Pt4Hg [R-3m]
functional: OFR2
density of states within about 0.2 eV of the Fermi level: 1.320 states/eV per atom